Calculated properties

## pristine (010) facet of Pnma NiSi (smallest lattice constant b), surface Ni atom (bonded to H and 4 Si, and to Si of the adsorbate; 0.2 Å above the adsorbate-free surface's top heavy atom) beside reacted trisilylamine (split into H7NSi3 (on Ni and Si), H (on Si) and H (on Ni)), areal coverage of 0.89 per square nanometer
r²SCAN ΔSCF on r²SCAN+rVV10 geometries results
remark: its lab check passed, but had no case like this; the thin slab distorts; the surface is metastable, as it has a lower form; other products may be lower
Ni 2p3/2 CLS relative to the substrate component: 0.10 eV
initial-state contribution to the Ni 2p3/2 core-level shift relative to the substrate peak: 0.13 eV
Ni 2p3/2 final-state shift vs. the substrate line: -0.03 eV